First-principles data

* molybdic anhydride-II [P2₁/m], temp. 600 K: r2SCAN+rVV10 lattice thermal conductivity (a) 5.9 W/(m K), lattice thermal conductivity (b) 6.9 W/(m K), lattice thermal conductivity (c) 1.8 W/(m K)
* Li₅ReN₄ [Pmmn], temp. 300 K: r2SCAN meta-GGA median free path (heat carriers) 55 nm, median speed (heat carriers) 3.1 km/s, median lifetime (heat carriers) 16 ps
* PrCuSe₂ [P2₁/c]: r2SCAN meta-GGA electron Frohlich coupling 0.737, electron polaron binding 16 meV, electron polaron mass 0.35 m_e, hole Frohlich coupling 0.889, hole polaron binding 20 meV, hole polaron mass 0.49 m_e
* BT2 (BaTi₂O₅) [C2], n-type carriers: r2SCAN + spin-orbit coupling Seebeck coefficient at 300 K (doping 1e+18 per cm³) -531 μV/K, Seebeck coefficient at 300 K (doping 1e+19 per cm³) -334 μV/K, Seebeck coefficient at 300 K (doping 1e+20 per cm³) -154 μV/K, Seebeck coefficient at 300 K (doping 1e+21 per cm³) -40 μV/K